Q: What does DFT (r2SCAN) give for AlNiF7 in P21/c?
A: The density is 3.68 g cm⁻³, the decomposition energy ΔEd (compound minus competing phases) is 25 meV atom⁻¹ and the cohesive energy is 4.17 eV atom⁻¹.

Task: estimate the DFT (PBEsol) result for the (110) surface of HfRe in Pm-3m.
Answer: work function 4.59 eV

Q: What does DFT (r2SCAN) give for MgFrSb in P4/nmm?
A: The rigidity modulus is 13 GPa and the E-modulus is 31 GPa.

Q: What does DFT (r2SCAN) give for Co2SmP2 in P4/nmm?
A: The average volume per atom is 14.2 Å^3/atom.

Q: What does hybrid DFT (HSE06) give for Ti3GeO8 in C222?
A: The computed direct band gap is 3.97 eV and the computed Eg^SOC is 3.96 eV.

Task: estimate the DFT (r2SCAN) result for NiY2Si3 in Fmmm.
Answer: total magnetic moment per atom 0.00 μB/atom

Task: estimate the DFT (r2SCAN) result for the (22-1) surface of CuHg8Cd7O16 in C2/m.
Answer: surface formation energy 0.68 J/m²

Task: estimate the r2SCAN+rVV10 result for NaCsO in R-3m.
Answer: density 4.24 g cm⁻³, decomposition energy ΔEd (compound minus competing phases) 15 meV atom⁻¹ and cohesive energy 2.86 eV atom⁻¹

Q: What does r2SCAN+U give for Mn8BeCa7Te8O48 in P1?
A: The bulk modulus K is 113 GPa.

Q: What does DFT (r2SCAN) give for NbTaSb in P4/nmm?
A: The computed bandgap energy is 0.00 eV.

Q: What does DFT (r2SCAN) give for YCu2InO4 in P-3m1?
A: The average volume per atom is 14.5 Å^3/atom.

Task: estimate the hybrid DFT (HSE06) result for Sn3PbO8 in Cmmm.
Answer: computed direct band gap 1.99 eV